r²SCAN gives Ti3MoCo2SiGe2 (space group Pm) (remark: doubtful: the cell and its end members may not have kept one structure) an alloy formation enthalpy from the Amm2 parent compounds Ti3MoCo2Si3 and Ti3MoCo2Ge3 of 12.47 meV per atom.
HSE predicts that the (110) surface of CaSb2Zn2 (space group Amm2) (thickness t = 12.2 Å) (remark: doubtful: the cells may differ in a second way, such as a distortion that only some of them made, so their differences needn't come from the stated change) has an ionization potential of 4.5 eV.
PET-MAD-S 1.6 (machine-learned potential) predicts that a neutral vacant Ca site in Ca2Ir3V (space group P6_3/mmc) (relative to the pure elements, supercell of 36 atoms) has an energy of formation of 2.8 eV.
r²SCAN+D3(BJ) predicts that a freestanding sheet of Mo3S5Se5W2 (space group Cm) (layer number N = 1) has a computed E_g (direct) of 1.695 eV.